Computed values

Ni8 O17 Rb9 [Cm]; r2SCAN+U (remark: the magnetic order is undecided); net magnetization: 0.24 μB/atom
Cs2 K1 O4 Rb1 [C2], gap: HSE06, wavelength: 589, thickness: 500; r2SCAN with independent particles and HSE06's gap, where absorption reaches 1 per μm; absorption onset (α = 1 μm⁻¹): 3.70 eV
Ru1 Sn1 Te1 [Pmn2$_{1}$]; DFT (r2SCAN); crystal density: 8.76 g/cc; energy above the convex hull of competing phases: 34 meV per atom
NiMnI2 [P3m1], element: Mn; r2SCAN+U+V; mean r2SCAN linear-response U: 3.60 eV; metal–ligand ⟨V⟩ (LR, r2SCAN): -0.01 eV
Mg3Be2Zr2N6 [R-3m]; DFT (PBEsol); volume per atom: 10.0 Å3/atom
As1 Cu1 O1 Th1 [P4/nmm]; r2SCAN+rVV10; formation enthalpy: -2.14 eV/atom
Cr1 Cu1 S2 [R3m]; DFT (PBE); bulk modulus B: 87 GPa
As2 Ge5 Mn1 [P3m1]; DFT (r2SCAN); net magnetization: 0.00 μB/atom
SrBeF4 [Fddd]; r2SCAN+rVV10; formation enthalpy: -3.93 eV/atom
Pt2 Rb1 Rh1 S6 [P-31m]; hybrid DFT (HSE06); calculated smallest valence-to-conduction band separation at the same k-point: 2.67 eV
Cr1 O3 Ti1 [P-1]; r2SCAN+U+rVV10; crystal density: 4.80 g/cc; energy above the convex hull of competing phases: 23 meV per atom
C$_{4}$H$_{10}$TeS$_{2}$Br$_{4}$ [P1]; r2SCAN+D4; calculated smallest valence-to-conduction band separation at the same k-point: 2.53 eV